Q: What does r²SCAN+U and HSE06 give for NaTiP2O7 (P21/c)?
A: The max. polar LO freq. is 1268 cm^-1.

Q: What does r²SCAN and r²SCAN+rVV10 give for BaEr2Se4 (Pnma)?
A: The max. polar LO freq. is 221 cm^-1.

Q: What does r²SCAN give for LaYS$_3$ (P2$_1$/m)?
A: The max. polar LO freq. is 349 cm^-1.

Q: What does r²SCAN give for Mg$_4$Sb$_2$O (I4/mmm)?
A: The max. polar LO freq. is 429 cm^-1.

Task: estimate the r²SCAN and r²SCAN+rVV10 result for Ca$_3$P$_2$ (C2/m).
Answer: max. polar LO freq. 366 cm^-1

Q: What does r²SCAN give for Ca$_2$InVO$_6$ (P2$_1$/c)?
A: The max. polar LO freq. is 729 cm^-1.

Q: What does r²SCAN give for BaAg$_2$GeS$_4$ (I222)?
A: The max. polar LO freq. is 404 cm^-1.

Q: What does r²SCAN give for LiZnAsO$_4$·H$_2$O (Pna2$_1$)?
A: The max. polar LO freq. is 3704 cm^-1.

Task: estimate the r²SCAN result for MgPtO$_3$ (R3c).
Answer: max. polar LO freq. 679 cm^-1

Q: What does r²SCAN and r²SCAN+rVV10 give for Cu$_2$WTe$_4$ (P-42m)?
A: The max. polar LO freq. is 249 cm^-1.

Q: What does PBEsol+U give for CoMnO$_3$ (R-3)?
A: The max. polar LO freq. is 651 cm^-1.

Q: What does r²SCAN and r²SCAN+rVV10 give for Ba$_8$SrSb$_6$ (R-3)?
A: The max. polar LO freq. is 141 cm^-1.

Task: estimate the r²SCAN and r²SCAN+rVV10 result for CaNb$_2$F$_{12}$ (C2).
Answer: max. polar LO freq. 755 cm^-1

Q: What does r²SCAN give for SrCa2SbN (P4/mmm)?
A: The max. polar LO freq. is 418 cm^-1.

Q: What does r²SCAN give for GaSnO(BO$_3$) (Pnma)?
A: The max. polar LO freq. is 1336 cm^-1.

Q: What does r²SCAN give for Sm3TaO7 (C2221)?
A: The max. polar LO freq. is 862 cm^-1.

Task: estimate the r²SCAN and r²SCAN+rVV10 result for Ca$_3$SbP (Pmmn).
Answer: max. polar LO freq. 317 cm^-1

Q: What does r²SCAN give for CsZn2(BO3)Cl2 (R32)?
A: The max. polar LO freq. is 1313 cm^-1.

Task: estimate the r²SCAN and HSE06 result for Nd$_3$BeCrS$_7$ (P6$_3$).
Answer: max. polar LO freq. 547 cm^-1

Task: estimate the r²SCAN and HSE06 result for Y$_5$Nb$_2$O$_{12}$ (C2/m).
Answer: max. polar LO freq. 759 cm^-1

Q: What does PBEsol+U give for tetragonal Sr2HfRuO6 (I4/m)?
A: The max. polar LO freq. is 730 cm^-1.

Task: estimate the r²SCAN+U and HSE06 result for LaMnF5 (C2/c).
Answer: max. polar LO freq. 569 cm^-1

Q: What does r²SCAN give for Ba$_4$Ir$_3$TaO$_{12}$ (R-3m)?
A: The max. polar LO freq. is 735 cm^-1.

Q: What does r²SCAN and r²SCAN+rVV10 give for La2GeI2 (R-3m)?
A: The max. polar LO freq. is 194 cm^-1.

Task: estimate the r²SCAN result for corundum-type Mg$_4$Nb$_2$O$_9$.
Answer: max. polar LO freq. 809 cm^-1

Q: What does r²SCAN+rVV10 and HSE06 give for Cs2CoSe2 (Ibam)?
A: The max. polar LO freq. is 246 cm^-1.

Q: What does r²SCAN give for Ba2As2TeO9 (P-1)?
A: The max. polar LO freq. is 917 cm^-1.

Task: estimate the r²SCAN result for rhombohedral HoOF.
Answer: max. polar LO freq. 588 cm^-1

Q: What does r²SCAN+U and HSE06 give for La2NiPtO6 (P21/c)?
A: The max. polar LO freq. is 653 cm^-1.

Q: What does r²SCAN and r²SCAN+rVV10 give for In$_2$SiTe (I-42d)?
A: The max. polar LO freq. is 367 cm^-1.

Task: estimate the r²SCAN result for Ag$_2$ZrF$_6$ (P4$_2$/mnm) (remark: has imaginary modes).
Answer: max. polar LO freq. 563 cm^-1

Q: What does r²SCAN+U and HSE06 give for Mg$_{14}$MnFeO$_{16}$ (Pmmm)?
A: The max. polar LO freq. is 707 cm^-1.